Simulation summary

r2SCAN with HSE06 band edges run on Ga2Cu2SeS3 (C2), Ga-on-Cu antisite defect (remark: further charges may be stable) finished: E(2+/0) - E_VBM = 1.30 eV, E_CBM - E(2+/0) = 0.63 eV
HSE06 run on La3ONS2 (C2/m), N-site C finished: E(2+/1+) - E_VBM = 0.73 eV, E_CBM - E(2+/1+) = 2.20 eV, E(1+/0) - E_VBM = 1.16 eV, E_CBM - E(1+/0) = 1.77 eV, E(0/1−) - E_VBM = 1.84 eV, E_CBM - E(0/1−) = 1.09 eV
HSE06 run on VScO4 (Cmcm), vacant Sc site (remark: further charges may be stable) finished: E(1−/3−) - E_VBM = 1.71 eV, E_CBM - E(1−/3−) = 2.92 eV
DD-RSH-CAM run on Sc2Se3O9 (P63/m), Sc-site Mg (remark: further charges may be stable) finished: E(0/1−) - E_VBM = 2.09 eV, E_CBM - E(0/1−) = 5.91 eV
HSE06 run on ZnBa3ON2 (P4/mmm), N-site S (remark: further charges may be stable) finished: E(1+/0) - E_VBM = 1.29 eV, E_CBM - E(1+/0) = 0.00 eV
r2SCAN with HSE06 band edges run on In3GaO6 (R-3), interstitial In (remark: further charges may be stable) finished: E(3+/2+) - E_VBM = 2.79 eV, E_CBM - E(3+/2+) = 0.21 eV, E(2+/1+) - E_VBM = 2.90 eV, E_CBM - E(2+/1+) = 0.09 eV, E(1+/0) - E_VBM = 2.97 eV, E_CBM - E(1+/0) = 0.02 eV
PBE0 run on o-HfO2 (Pca21), Hf-site Si paired with Hf-site Y (remark: the host may rearrange around Si_Hf–Y_Hf(+1)) finished: E(1+/0) - E_VBM = 1.04 eV
r2SCAN with HSE06 band edges run on MgBa3Sb2O9 (P63/mmc), vacant Sb site finished: E(0/1−) - E_VBM = 1.87 eV, E_CBM - E(0/1−) = 2.95 eV, E(1−/2−) - E_VBM = 2.57 eV, E_CBM - E(1−/2−) = 2.24 eV, E(4−/5−) - E_VBM = 3.11 eV, E_CBM - E(4−/5−) = 1.71 eV
r2SCAN with HSE06 band edges run on chalcopyrite CuBSe2, native Cu interstitial finished: E(1+/1−) - E_VBM = 1.79 eV, E_CBM - E(1+/1−) = 0.60 eV, E(1−/2−) - E_VBM = 2.25 eV, E_CBM - E(1−/2−) = 0.14 eV
r2SCAN with HSE06 band edges run on wurtzite ZnS (P63mc), S-site P finished: E(2+/1+) - E_VBM = 0.11 eV, E_CBM - E(2+/1+) = 3.33 eV, E(1+/0) - E_VBM = 0.25 eV, E_CBM - E(1+/0) = 3.18 eV, E(0/1−) - E_VBM = 0.95 eV, E_CBM - E(0/1−) = 2.48 eV; vs measured: ZnS (phase not stated): defect level above the valence band 550 meV (for P, acceptor)
r2SCAN+rVV10 with HSE06 band edges run on Te3SeO8 (P-1), O-site S, site multiplicity 2, Wyckoff letter i, coordinates 0.32, 0.36, 0.07 (remark: further charges may be stable) finished: E(2−/4−) - E_VBM = 2.81 eV, E_CBM - E(2−/4−) = 1.16 eV
r2SCAN with HSE06 band edges run on breyite (CaSiO3), vacant Ca site, site multiplicity 2, Wyckoff letter i, coordinates 0.41, 0.77, 0.35 finished: E(1−/2−) - E_VBM = 2.40 eV, E_CBM - E(1−/2−) = 4.20 eV